DFT results

C12H14N4O6Zn in P-1, at 2 GPa
functional: rVV10
min. optical phonon freq. at Γ (imag. as negative): 41.87 cm⁻¹

Mn<sub>6</sub>PtAl in Pm-3, no. 200
functional: r2SCAN meta-GGA
volume: 15 Å^3/atom